Simulation summary

PW91 run on CaF2-type cobalt disilicide, (110) slab, d_slab = 3.8 Å finished: density of states within about 0.2 eV of the Fermi level = 0.614 states/eV per atom
DFT (LDA) run on SrPd2P2 (space group I4/mmm), (100) slab, d_slab = 8.4 Å (remark: doubtful) finished: density of states within about 0.2 eV of the Fermi level = 0.420 states/eV per atom
DFT (r2SCAN) run on YNi, (001) film, about 11 Å thick, with Si for the outermost Ni finished: density of states within about 0.2 eV of the Fermi level = 0.746 states/eV per atom
DFT (PBEsol) run on Ce2BiO2 (space group I4/mmm) (remark: doubtful) finished: density of states within about 0.2 eV of the Fermi level = 1.997 states/eV per atom
DFT (r2SCAN) run on VWGe2Si2 (space group P4/mmm), (110) slab, d_slab = 4.6 Å finished: density of states within about 0.2 eV of the Fermi level = 0.678 states/eV per atom
DFT (LDA) run on Y2C, (11-20) film, about 7 Å thick finished: density of states within about 0.2 eV of the Fermi level = 0.924 states/eV per atom
DFT (LDA) run on C38-type manganese aluminum germanide finished: density of states within about 0.2 eV of the Fermi level = 0.630 states/eV per atom, spin polarisation near the Fermi level = -23.46 %, largest spin moment on one atom = 2.092 μB; vs measured: ordered moment 1.7 μB (Cu2Sb type, for Mn, M(I) site)
LDA (VWN) run on rock-salt scandium mononitride (space group Fm-3m) finished: density of states within about 0.2 eV of the Fermi level = 0.031 states/eV per atom
WC run on V2CP MAX phase, (11-20) slab, d_slab = 6.1 Å finished: density of states within about 0.2 eV of the Fermi level = 0.824 states/eV per atom
DFT (PBE) run on orthorhombic platinum monogermanide, (100) slab, d_slab = 11.5 Å (remark: doubtful) finished: density of states within about 0.2 eV of the Fermi level = 0.313 states/eV per atom
DFT (PBEsol) run on RuCo6 (space group C2/m) finished: density of states within about 0.2 eV of the Fermi level = 1.461 states/eV per atom, spin polarisation near the Fermi level = -25.89 %, largest spin moment on one atom = 1.554 μB
DFT (LDA) run on SrMg (space group Pm-3m), (110) surface, 17.8 Å film finished: density of states within about 0.2 eV of the Fermi level = 1.000 states/eV per atom
DFT (PBE) run on titanium monosilicide (space group Cmmm) finished: density of states within about 0.2 eV of the Fermi level = 0.591 states/eV per atom, mean Fermi velocity = 4.487 10⁵ m/s
DFT (PBE) run on MgAl4 (space group R-3m), (10-11) slab, d_slab = 5.0 Å (remark: doubtful) finished: density of states within about 0.2 eV of the Fermi level = 0.462 states/eV per atom
DFT (PBEsol) run on CuZnAl4 (space group I422) finished: density of states within about 0.2 eV of the Fermi level = 0.282 states/eV per atom
optB88-vdW run on Cu3Au-type Pt3Zn finished: density of states within about 0.2 eV of the Fermi level = 0.901 states/eV per atom
DFT (r2SCAN) run on Ti2CN (space group C2/m), (010) slab, d_slab = 6.0 Å (remark: doubtful) finished: density of states within about 0.2 eV of the Fermi level = 0.514 states/eV per atom
DFT (PBEsol) run on Fe4Co (space group R-3m) finished: density of states within about 0.2 eV of the Fermi level = 0.567 states/eV per atom, spin polarisation near the Fermi level = 1.50 %, largest spin moment on one atom = 2.608 μB
r2SCAN+rVV10 run on LaNi2Si2, (100) film, about 8 Å thick (on the ordered crystal's own axes) (remark: doubtful) finished: density of states within about 0.2 eV of the Fermi level = 0.670 states/eV per atom
DFT (PBE) run on TiAu4 (space group I4/m), (001) slab, d_slab = 4.0 Å finished: density of states within about 0.2 eV of the Fermi level = 0.711 states/eV per atom
DFT (PBE) run on TiSnTe4 (space group Imma), (110) surface, 11.4 Å film finished: density of states within about 0.2 eV of the Fermi level = 0.482 states/eV per atom
DFT (PBE) run on AgCuZn2 (space group P4/mmm), (110) slab, d_slab = 6.4 Å (remark: doubtful) finished: density of states within about 0.2 eV of the Fermi level = 0.385 states/eV per atom
DFT (PBEsol) run on FeCoB2 (space group Pmn21), (100) slab, d_slab = 6.0 Å finished: density of states within about 0.2 eV of the Fermi level = 0.647 states/eV per atom, spin polarisation near the Fermi level = -61.23 %, largest spin moment on one atom = 1.817 μB
DFT (PBE) run on GeSi2C2Sn (space group Cm) finished: density of states within about 0.2 eV of the Fermi level = 0.089 states/eV per atom